According to r2SCAN+rVV10 on rescaled r2SCAN geometries, S trapped at a vacancy of Al in ScAl (Pm-3m) (S next to 1 Al and 4 Sc) (remark: not checked against measurements) has an Eb of interstitial S to the vacancy (no ZPE, Eb > 0 for attraction) of 1.50 eV and an energy released when the vacancy captures an interstitial S atom (positive if exothermic, with r²SCAN zero-point correction) of 1.51 eV.

At the PBEsol on rescaled r2SCAN geometries level, S trapped at a vacancy of W in tungsten disilicide (I4/mmm) (S coordinated by 5 Si) (remark: not checked against measurements) shows an Eb of interstitial S to the vacancy (no ZPE, Eb > 0 for attraction) of 4.92 eV and an energy released when the vacancy captures an interstitial S atom (positive if exothermic, with r²SCAN zero-point correction) of 4.95 eV.

According to r2SCAN+rVV10 on rescaled r2SCAN geometries, S trapped at a vacancy of Si in trinickel silicide (Pm3̄m) (S coordinated by 12 Ni) (remark: not checked against measurements; the small cell strains the interstitial, raising its energy) has an Eb of interstitial S to the vacancy (no ZPE, Eb > 0 for attraction) of 5.70 eV and an energy released when the vacancy captures an interstitial S atom (positive if exothermic, with r²SCAN zero-point correction) of 5.75 eV.

At the DFT-r2SCAN level, S trapped at a vacancy of Rh in RhSi (Pnma) (S next to 4 Si and 1 Rh) (remark: not checked against measurements) shows an Eb of interstitial S to the vacancy (no ZPE, Eb > 0 for attraction) of 3.36 eV and an Eb of interstitial S to the vacancy (with ZPE, Eb > 0 for attraction) of 3.39 eV.